{"formula": "(100)-oriented tetragonal Au4Cu3 surface", "sg": "I4/mmm", "case": "4.4 Å thick layer", "xc": "DFT (r2SCAN)", "specific surface energy [J/m^2]": 1.33}
{"formula": "PdSe2", "sg": "Pa-3", "case": "(010) surface, 9.0 Å film", "xc": "hybrid DFT (HSE06)", "remark": "doubtful: it includes the strain energy of another functional's geometry", "specific surface energy [J/m^2]": -0.03}
{"formula": "(101)-oriented tetragonal Ca4PtAu surface", "sg": "P4/mmm", "case": "4.0 Å thick layer", "xc": "vdW-DF-C09", "specific surface energy [J/m^2]": 0.79}
{"formula": "(100)-oriented monoclinic Zr2Ti3Ge4 surface", "sg": "P21/c", "case": "13.0 Å thick layer", "xc": "hybrid DFT (HSE06)", "remark": "doubtful: it includes the strain energy of another functional's geometry", "specific surface energy [J/m^2]": 1.82}
{"formula": "(001)-oriented monoclinic RbFeS2 surface", "sg": "C2/c", "case": "4.8 Å thick layer", "xc": "DFT (LDA)", "remark": "doubtful: it includes the strain energy of another functional's geometry", "specific surface energy [J/m^2]": 0.75}
{"formula": "Heusler ScPd2In", "sg": "Fm-3m", "case": "(110) surface, 6.9 Å film", "xc": "DFT-PBEsol", "specific surface energy [J/m^2]": 1.32}
{"formula": "(10-11)-oriented trigonal Hf2Zr3N4 surface", "sg": "P-3m1", "case": "10.9 Å thick layer", "xc": "DFT (LDA)", "remark": "doubtful: it includes the strain energy of another functional's geometry", "specific surface energy [J/m^2]": 2.60}
{"formula": "(100)-oriented monoclinic BaSrPtO3 surface", "sg": "C2/m", "case": "19.4 Å thick layer", "xc": "hybrid DFT (HSE06)", "specific surface energy [J/m^2]": 0.55}
{"formula": "(010)-oriented monoclinic TiWO5 surface", "sg": "Cm", "case": "3.8 Å thick layer", "xc": "hybrid DFT (HSE06)", "specific surface energy [J/m^2]": 0.50}
{"formula": "(111)-oriented cubic Sc6In2O surface", "sg": "Fm-3m", "case": "20.5 Å thick layer", "xc": "r2SCAN+D3(BJ)", "specific surface energy [J/m^2]": 1.54}
{"formula": "ScS", "sg": "P63/mmc", "case": "(10-10) surface, 9.2 Å film", "xc": "HISS", "remark": "doubtful: it includes the strain energy of another functional's geometry", "specific surface energy [J/m^2]": 0.94}
{"formula": "(110)-oriented rock-salt plutonium monobismuthide surface", "case": "13.4 Å thick layer", "xc": "DFT (LDA)", "remark": "not the ground state; doubtful: it includes the strain energy of another functional's geometry", "specific surface energy [J/m^2]": 1.13}
{"formula": "(110)-oriented cubic ScHfCuGa surface", "sg": "F-43m", "case": "9.2 Å thick layer", "xc": "DFT-PBEsol", "specific surface energy [J/m^2]": 1.57}
{"formula": "(110)-oriented tetragonal Sc5ZrRh4 surface", "sg": "P4/mmm", "case": "9.0 Å thick layer", "xc": "DFT-PBEsol", "specific surface energy [J/m^2]": 1.65}
{"formula": "BeCdSe2", "sg": "I-42d", "case": "(110) surface, 4.0 Å film", "xc": "DFT (r2SCAN)", "specific surface energy [J/m^2]": 0.35}
{"formula": "(101)-oriented tetragonal Ta2Ru surface", "sg": "P4/mmm", "case": "12.1 Å thick layer", "xc": "DFT-PBEsol", "specific surface energy [J/m^2]": 3.11}
{"formula": "HfV6Ge6", "sg": "P6/mmm", "case": "(10-11) surface, 3.9 Å film", "xc": "DFT (r2SCAN)", "specific surface energy [J/m^2]": 1.73}
{"formula": "CaMnNiP2", "sg": "I-4m2", "case": "(100) surface, 5.7 Å film", "xc": "DFT-PBEsol", "specific surface energy [J/m^2]": 1.65}
{"formula": "(110)-oriented D03 Ta3W surface", "sg": "Fm-3m", "case": "6.9 Å thick layer", "xc": "EAM (force field)", "specific surface energy [J/m^2]": 2.12}
{"formula": "(110)-oriented tetragonal HfTiTaPd surface", "sg": "P4mm", "case": "4.6 Å thick layer", "xc": "hybrid DFT (HSE06)", "remark": "doubtful: it includes the strain energy of another functional's geometry", "specific surface energy [J/m^2]": 1.94}
{"formula": "(0001)-oriented rhombohedral BaPb3 surface", "sg": "R-3m", "case": "5.7 Å thick layer", "xc": "DFT-PBEsol", "specific surface energy [J/m^2]": 0.40}
{"formula": "AgBi2S3F", "sg": "P21/m", "case": "(010) surface, 3.9 Å film", "xc": "DFT (r2SCAN)", "specific surface energy [J/m^2]": 0.28}
{"formula": "(110)-oriented tetragonal Ti3CrRu4 surface", "sg": "P4/mmm", "case": "4.3 Å thick layer", "xc": "DFT (r2SCAN)", "remark": "doubtful", "specific surface energy [J/m^2]": 2.49}
{"formula": "(110)-oriented cubic ScNiSn surface", "sg": "F-43m", "case": "4.3 Å thick layer", "xc": "DFT-PBEsol", "specific surface energy [J/m^2]": 1.45}